First-principles data

r2SCAN+rVV10 predicts that H-covered Pt(111) at a coverage of 7.5 H atoms/nm², starting from the clean surface (0.80 nm² supercell) (remark: from a provisional projection; r2SCAN+rVV10's magnetism here may be an artefact) has an avg. ICOHP (Pt–Pt back bonds, intact), before modification, surface Pt binding 1 added H of -1.08 eV and a back-bond strength as mean ICOHP after modification, intact Pt–Pt bonds of surface Pt bonded to 1 added H of -0.99 eV.